First-principles data

DD-PBE0 on HSE06 geometries gives the complex formed by Si incorporated on the Zr sublattice and Si incorporated on the Zr sublattice in baddeleyite (zirconia) (charge -1, spin 1/2, about C1 symmetry, nucleus: Zr with 7 O at 2.03 to 2.31 Å, 5.79 Å from the atom with the most spin) (remark: hardly checked against measurements for such a metal; this charge is never the stable one; much of the isotropic part may be the PAW potential's error; the isotropic part is numerically unsure by about 3 MHz; the orbital term is left out, and may be large; the isotropic part lacks core polarization) an isotropic component of the ⁹¹Zr hyperfine tensor of -8.66 MHz.